Mn2Co3Si (space group Cmmm), -1.5% biaxial strain in the (001) plane
functional: GGA-PBEsol
maximum distance from Mn to its first-shell neighbors: 2.829 Å
perpendicular strain ε⊥ along the (001) normal: 1.710 %